Within PBEsol+U, BaCaTi2O6 (P4/mmm) (remark: doubtful: it includes the strain energy of another functional's geometry) is found to have a BaTiO3–CaTiO3 mixing energy (Pm-3m endmembers as reference) of 9.331 meV per atom.
Zr3CN2 (I4/mmm) was studied in LDA, where its average DOS within approximately ±0.4 eV of the Fermi level equals 0.253 states/eV per atom.
Within PBEsol, a neutral missing gallium atom (V(Ga)) in AlGaInN3 (P3m1) (biaxial ε∥ = -1.5%, (0001) plane in the ordered lattice's basis, cell size 24 atoms, μi at pure-element values) (remark: doubtful: it includes the strain energy of another functional's geometry) is found to have a ΔEf of 6.97 eV.
Within PBEsol, the Sn4GeSeTe4 (11-20) surface (R3m) (slab thickness = 4.3 Å) is found to have an E_vac − E_CBM of 3.86 eV.
the B2 AlNi (110) surface (Pm-3m) (slab thickness = 16.2 Å) was studied in PBEsol, where its average DOS within approximately ±0.2 eV of the Fermi level equals 0.448 states/eV per atom.
Within RPBE, the AlAgAu (11-20) surface (R3m) (slab thickness = 5.9 Å) (remark: doubtful: it includes the strain energy of another functional's geometry) is found to have a surface formation energy of 0.73 J m-2.
Within PBE, tin at the arsenic position (Sn(As)) (site 3 of 3) in Al5P2As3 (Cm) (1/9 substitution) is found to have a substitution energy E_sub of 2.42 eV.
A slab model of the (100) surface of InSb (~12 Å thick) was studied in rev-vdW-DF2, where its electron work function equals 4.60 eV.
Within PBEsol, the (11-20) surface of HfTaC2 (R-3m) (6.4 Å film) is found to have a surface formation energy of 3.78 J m-2.
the PtTiGe2 (010) surface (Pmc2_1) (slab thickness = 6.5 Å) was studied in PBE, where its electron work function equals 4.78 eV.
Within r2SCAN+rVV10, the TiCs2Cl3Br3 (11-20) surface (R3m) (slab thickness = 11.1 Å) is found to have a surface formation energy of 0.20 J m-2.
Within PET-OMAD-S (machine-learned potential), Ge4SnSiN8 (Pm) is found to have a formation energy of -0.25 eV per atom.